Calculated properties

formula, space group, functional, computed VBM–CBM gap [eV], measured
Cd3Se2S, Cmc2_1, HSE, 1.78, -
arsenopyrite iron sulfarsenide, -, HSE, 1.28, band gap = 0.78 eV